Compound & System & Theory & Remark & Result \\
\hline
cyclo[CCHCHCHCHCH] adsorbed on Si-terminated C49-TiSi2(021) (axes a < c < b) & - & optB88-vdW//rev-vdW-DF2 & the same calculation in rev-vdW-DF2 missed its lab check & formation energy w.r.t. CH4(g) + H2(g) 5.80 eV \\
CH2N adsorbed on Mo/Si-terminated tetragonal MoSi2(110) & - & r²SCAN+rVV10//rev-vdW-DF2 & the same calculation in rev-vdW-DF2 missed its lab check & ΔE_f (vs. CH4(g), NH3(g), H2(g)) 0.64 eV \\
atomic aluminum adsorbed on ruthenium (10-15) & - & RPBE//rev-vdW-DF2 & the same calculation in rev-vdW-DF2 missed its lab check & formation energy with solid elemental Al as reference -1.61 eV \\
CH3CH(CH3)NH* on Ni/Si-terminated NiSi(111) & - & rev-vdW-DF2 & this method missed its lab check & ΔE_f (vs. CH4(g), NH3(g), H2(g)) 0.76 eV \\
NbHCp adsorbed on Si-terminated NbSi2(10-12) & - & RPBE//rev-vdW-DF2 & the same calculation in rev-vdW-DF2 missed its lab check & E_form (ref. Nb(s), CH4(g), H2(g)) 4.16 eV \\
SiHF adsorbed on Si-terminated TaSi2(10-12) & - & optB88-vdW//rev-vdW-DF2 & the same calculation in rev-vdW-DF2 missed its lab check; the surface itself rearranges & ΔE_f (vs. HF(g), SiH4(g), H2(g)) -1.92 eV \\
nitrogen-on-oxygen substitutional defect in amorphous indium-gallium-zinc oxide (In:Ga:Zn molar ratio of 1:2:1) & at an O site originally bonded to Ga at 1.84 Å, Zn at 1.88 Å, Ga at 1.88 Å, Fermi level at the conduction band minimum, against ½N2 and ½O2 & r2SCAN meta-GGA & a learned potential made the glass; not checked against measurements, and a related check on crystals missed; a single hole may be bound too weakly; one site in one model; may include the glass's own relaxation & E^f (q = 0) 4.21 eV \\
RhO(Me-amd) adsorbed on Rh(111) & Me-amd: N,N'-dimethylacetamidinate & r²SCAN+rVV10//rev-vdW-DF2 & the same calculation in rev-vdW-DF2 missed its lab check; the slab's lower magnetic state isn't used & ΔE_f (vs. Rh(s), CH4(g), NH3(g), H2O(g), H2(g)) 4.85 eV \\
nitrogen-on-oxygen substitutional defect in amorphous indium-gallium-zinc oxide (In:Ga:Zn molar ratio of 3:1:1) & O site with d(O–Ga) = 1.86 Å, d(O–Zn) = 2.06 Å and d(O–In) = 2.34, 2.48 Å in the defect-free cell, ε_F at CBM, μ = ½E(N2) and ½E(O2) & DD-PBE0 & a learned potential made the glass; not checked against measurements, and a related check on crystals missed; one site in one model & E^f (q = +1) 5.04 eV; E^f (q = -1) 3.76 eV \\
star-C4 adsorbed on Si-terminated NiSi2(111) & star-C4: three bare carbon atoms around a fourth & RPBE//rev-vdW-DF2 & the same calculation in rev-vdW-DF2 missed its lab check; the surface itself rearranges & formation energy w.r.t. CH4(g) + H2(g) 11.77 eV \\
peroxide O-O dimer (self-trapped holes, defect charge +2) in amorphous In-Ga-O (2:1 In:Ga) & on atoms within a few Å of an O site at the VBM, initially bonded to Ga (1.81 Å), In (2.08 Å) and In (2.14 Å), E_F at the CBM, relative to the pristine film & r2SCAN meta-GGA & a learned potential made the glass; not checked against measurements, and a related check on crystals missed; one site in one model & E^f (q = +2) 1.94 eV \\
F_O in amorphous In-Ga oxide (In:Ga = 1:5) & for E_F at the conduction band minimum and ½F2 and ½O2 reservoirs, at the oxygen site formerly bound to gallium at 1.83 and 1.85 Å and indium at 2.13 Å & r2SCAN meta-GGA & a learned potential made the glass; not checked against measurements; one site in one model; the ion has left its site, so it's more like an interstitial near a neutral vacancy & E^f (q = -1) 1.09 eV \\